Formula	Space group	System	Functional	Result
MoBi6O12	R-3	hole transport	HSE06 with spin–orbit coupling	maximum PF/τ at 300 K with a Seebeck coefficient of at least 100 μV/K in magnitude 9.5 ×10¹⁰ W/(m K² s)
Bi3SeS3	P2_1/m	electron carriers	HSE06 with spin–orbit coupling	maximum power factor divided by relaxation time at 300 K 0.078 ×10¹⁰ W/(m K² s); maximum power factor divided by relaxation time at 600 K 0.49 ×10¹⁰ W/(m K² s); maximum power factor divided by relaxation time at 900 K 2.0 ×10¹⁰ W/(m K² s)